Calculated properties

Q: What does r²SCAN+rVV10 give for a single Ru adatom on the Cu(111) surface whose outermost layer is one-quarter Pb (remark: functionals disagree on its spin; the added element's arrangement is assumed)?
A: The minimum adatom–Cu distance at the TS of the lowest-barrier hop is 2.31 Å, the height above the topmost atom of the clean surface at the saddle point of the lowest-barrier hop is 0.99 Å, the q_Bader at the saddle point of the easiest hop is -0.07 e and the adatom local spin magnetic moment, magnitude, by Hirshfeld analysis at the saddle of the minimum-barrier hop is 1.96 Bohr magnetons.